Computed values

Crystal  Symmetry  Case  Theory  Result
Cr3Si-type Mo₃Pt  -  Ag_Pt defect, substitution level 1/8  PBEsol  substitution energy 1.9 eV
F1 Se1 Zn1  C2, No. 5  (100)-oriented surface, film thickness 13.6 Å  HSEsol  calculated electronic band gap 2.3 eV